DFT results

crystal, space group, case, method, remark, surface energy γ [J m-2]
ZrAgAl, P-62m, "(10-10) surface, 5.9 Å film", hybrid DFT (HSE06), doubtful: it includes the strain energy of another functional's geometry, 2.0
rhombohedral Cd4SnS4Se (11-20) surface, No. 160, 5.8 Å thick, hybrid DFT (HSE06), doubtful: it includes the strain energy of another functional's geometry, 0.6
tetragonal SrZn2AlSi (100) surface, No. 107, 4.2 Å thick, DFT (r2SCAN), -, 1.0
Pt5Zn4Ga, P4/mmm, "(110) surface, 8.0 Å film", r2SCAN+SOC, doubtful: it includes the strain energy of another functional's geometry, 1.6
monoclinic ordered TlBr0.8I0.2 (110) surface, No. 12, 8.9 Å thick, PET-OMat-S (machine-learned potential), -, 0.1
rhombohedral Ta7Ir6 (10-11) surface, No. 166, 8.9 Å thick, DFT (PBEsol), -, 3.1
orthorhombic TaNiGe (001) surface, No. 62, 14.2 Å thick, TM, doubtful: it includes the strain energy of another functional's geometry, 3.0
Zr8C3N2, C2/m, "(110) surface, 11.1 Å film", DFT (PBEsol), -, 2.2